Computed values

CsGeIO$_{6}$ (P312, No. 149) by GGA-PBEsol → formation energy -1.18 eV/atom
N$_{2}$Sc$_{3}$ (P-3m1, No. 164), (0001) in-plane biaxial strain of +1% by GGA-PBEsol → lowest optical phonon at the zone centre (negative if imaginary) 151.7 cm⁻¹
AsAu (P4/nmm, No. 129), in the unit cell of InAs by rVV10 → density of states within about 0.2 eV of the Fermi level 0.823 states/eV per atom, mean Fermi velocity 4.486 10⁵ m/s
PbGe3Si (Imm2), on the lattice of SnGe3Si by GGA-PBEsol → density of states within about 0.2 eV of the Fermi level 0.094 states/eV per atom
Cu$_{2}$GeS$_{3}$ (Imm2, No. 44), uniaxial strain ∥ [010]: -2.25% by GGA-PBEsol → lowest optical phonon at the zone centre (negative if imaginary) 67.79 cm⁻¹
SnTi$_{3}$ (I4/mmm, No. 139) by r2SCAN+D3(BJ)-ATM → volume 17.7 Å³/atom
GaAl3P2Bi2 (R3m) by SevenNet-0 (machine-learned potential) → lowest optical phonon at the zone centre (negative if imaginary) 32.15 cm⁻¹
Hf$_{2}$Se$_{6}$Sn (P-3m1, No. 164), (0001) in-plane biaxial strain of +1% by rVV10 → lowest optical phonon at the zone centre (negative if imaginary) 17.48 cm⁻¹
WMoRu5Ag (Amm2) by r²SCAN → phonon-limited resistivity at 300 K 31.0 μΩ cm
InNaS$_{2}$ (P3m1, No. 156) by HSE → mean electron effective mass 0.22 m_e
Co$_{9}$Ta$_{2}$Ti (P-3m1, No. 164) by EAM (force field) → transverse speed of sound in a polycrystal 2.627 km/s, elastic Debye temperature 378.5 K
InNSc$_{2}$ (P6$_{3}$/mmc, No. 194) by r²SCAN → calculated band gap 0.00 eV